tetragonal VTa2O6 (space group P42/mnm), substitutional Sb impurity at the vanadium site, 1-in-4 replacement by r2SCANh (remark: not the ground state; doubtful: the moment doesn't fit the electron count, so bands are partly filled on this k-mesh) → calculated largest energy gap near the Fermi level 0.881 eV, calculated highest occupied to lowest unoccupied eigenvalue gap 0.000 eV, total magnetization of the cell 9.75 Bohr magnetons, maximum local spin moment 2.342 Bohr magnetons
rhombohedral Al7P5As2 (space group R3m) by rMGGAC → calculated largest energy gap near the Fermi level 1.966 eV, calculated highest occupied to lowest unoccupied eigenvalue gap 1.966 eV